Computed values

Within r2SCAN meta-GGA, Os₃Sr on top of a-HfSiO₄ (remark: a learned potential made the glass) is found to have a work function Φ of the detached electrode of 2.326 eV and a W_sep (unrelaxed) of 1.665 J m⁻².
CaSe (100)/ZnAl₂O₄ (100) was studied in r²SCAN+rVV10, where its shortest film–substrate distance equals 2.16 angstrom and its interface dipole potential step ΔV equals -1.68 eV.
Within r²SCAN+rVV10 with HSE06 band edges, the Tc (10-11)/Rh₂O₃ (100) interface (remark: this method failed a lab check: a barrier's change between two metals on one substrate) is found to have an n-type barrier height of 0.88 eV and a p-type barrier height of 1.68 eV.
Within r²SCAN+rVV10 with HSE06 band edges, I-42d CuGaTe2(103) on I-42d AgGaSe2(103) (remark: not checked against measurements) is found to have a VBO (CuGaTe₂ relative to AgGaSe₂) of 0.76 eV and a CBO (CuGaTe₂ relative to AgGaSe₂) of 0.58 eV.
a ScAl₃/6H-SiC (000-1) stack was studied in r2SCAN meta-GGA, where its specific interface energy γi equals 1.66 J m⁻².
Within r2SCAN meta-GGA, crystalline HfTa on top of a-Al₂O₃, with 2 O/nm² at the interface (remark: a learned potential made the glass) is found to have a work function Φ of the detached electrode of 4.098 eV and a W_sep (unrelaxed) of 2.641 J m⁻².
Within r²SCAN+rVV10, SrZn₂As₂ (0001)/rhombohedral Ga₂O₃ (0001) is found to have a work per unit area to separate the interface into two free surfaces of 1.28 J m⁻², a shortest film–substrate distance of 2.05 angstrom and an interface dipole potential step ΔV of -0.14 eV.
Within r²SCAN+rVV10, P4/mmm TiAl(110) on P4mm BaTiO3(100) is found to have a shortest film–substrate distance of 1.95 angstrom and an interface dipole potential step ΔV of -0.15 eV.
Within r2SCAN meta-GGA, crystalline ScVN₂ on top of a-HfO₂, with 7 O/nm² at the interface (remark: a learned potential made the glass) is found to have a work function Φ of the detached electrode of 4.829 eV.
the WN (10-10)/InN (10-10) interface was studied in r²SCAN+rVV10 with HSE06 band edges (remark: this method failed a lab check: a barrier's change between two metals on one substrate), where its n-type barrier height equals -0.95 eV and its p-type barrier height equals 1.64 eV.
Within r2SCAN meta-GGA, a Ni₂Si/O-terminated diamond (100) stack is found to have a specific interface energy γi of -1.20 J m⁻².
Within r²SCAN+rVV10, P6/mmm NbAu2(11-20) on R-3m SnSb2Te4(0001) is found to have a shortest film–substrate distance of 2.66 angstrom and an interface dipole potential step ΔV of 0.57 eV.
MgGeAs₂ (001) on a CuAlTe₂ (001) substrate, fit 2 was studied in r²SCAN+rVV10 with dielectric-dependent hybrid r²SCAN band edges (remark: not checked against measurements), where its VBO (MgGeAs₂ relative to CuAlTe₂) equals -0.51 eV and its CBO (MgGeAs₂ relative to CuAlTe₂) equals -1.06 eV.
Within r2SCAN meta-GGA, amorphous Ga0.8Ta0.2O1.7 on InAs (remark: a learned potential made the glass; this method failed its lab check) is found to have an insulator density of 5.512 g cm⁻³ and an optical dielectric constant of the insulator of 3.398.
the Ti (10-10)/LiTaO₃ (11-20) interface was studied in r²SCAN+rVV10 with HSE06 band edges (remark: this method failed a lab check: a barrier's change between two metals on one substrate), where its n-type barrier height equals 0.35 eV and its p-type barrier height equals 4.89 eV.
Within r²SCAN+rVV10, ScAs (100)/K₃P (10-11) is found to have a shortest film–substrate distance of 3.29 angstrom and an interface dipole potential step ΔV of 2.42 eV.
the junction between Zn₀.₃₁₂₅Mg₀.₆₈₇₅S₀.₆₈₇₅Se₀.₃₁₂₅ and Zn₀.₈₁₂₅Mg₀.₁₈₇₅Se, (001) orientation, at the in-plane lattice constant of GaAs was studied in HSE06 + spin-orbit coupling, where its CBO (Zn₀.₈₁₂₅Mg₀.₁₈₇₅Se relative to Zn₀.₃₁₂₅Mg₀.₆₈₇₅S₀.₆₈₇₅Se₀.₃₁₂₅) equals -0.292 eV, its VBO (Zn₀.₃₁₂₅Mg₀.₆₈₇₅S₀.₆₈₇₅Se₀.₃₁₂₅ relative to Zn₀.₈₁₂₅Mg₀.₁₈₇₅Se) equals -0.799 eV, its calculated band gap Eg of Zn₀.₃₁₂₅Mg₀.₆₈₇₅S₀.₆₈₇₅Se₀.₃₁₂₅ equals 3.581 eV and its calculated band gap Eg of Zn₀.₈₁₂₅Mg₀.₁₈₇₅Se equals 2.490 eV.
a film of Cr (110) on MoN (10−11) was studied in r²SCAN+rVV10, where its interface spacing equals 1.67 angstrom.
Er₂O₂Se (0001)/NbBO₄ (100) was studied in r²SCAN+rVV10, where its work per unit area to separate the interface into two free surfaces equals 0.92 J m⁻², its shortest film–substrate distance equals 2.02 angstrom and its interface dipole potential step ΔV equals -0.97 eV.
the BaMoO₃ (111)/TeO₃ (0001) interface was studied in r²SCAN+rVV10 with HSE06 band edges (remark: this method failed a lab check: a barrier's change between two metals on one substrate), where its n-type barrier height equals -0.33 eV and its p-type barrier height equals 3.48 eV.
Within r²SCAN with HSE06 band edges, HfMo2 on 3C-SiC(110) (remark: this method failed its lab check) is found to have an n-type barrier height of 0.27 eV and a p-type barrier height of 1.95 eV.
the junction between AlAs₀.₂₅P₀.₇₅ and AlAs₀.₅P₀.₅, (001) orientation, at the in-plane lattice constant of GaP was studied in HSE06 + spin-orbit coupling, where its CBO (AlAs₀.₅P₀.₅ relative to AlAs₀.₂₅P₀.₇₅) equals 0.053 eV, its VBO (AlAs₀.₂₅P₀.₇₅ relative to AlAs₀.₅P₀.₅) equals -0.177 eV, its calculated band gap Eg of AlAs₀.₂₅P₀.₇₅ equals 1.975 eV and its calculated band gap Eg of AlAs₀.₅P₀.₅ equals 1.852 eV.
CaAl₄O₇ (100)/Si₃Ge (210) [diamond structure (310)] was studied in r²SCAN+rVV10, where its work per unit area to separate the interface into two free surfaces equals 1.44 J m⁻², its shortest film–substrate distance equals 1.68 angstrom and its interface dipole potential step ΔV equals -1.67 eV.
the Ta₂C (0001)/Ba₂CaWO₆ (101) interface was studied in r²SCAN+rVV10 with HSE06 band edges (remark: this method failed a lab check: a barrier's change between two metals on one substrate), where its n-type barrier height equals 0.21 eV and its p-type barrier height equals 4.03 eV.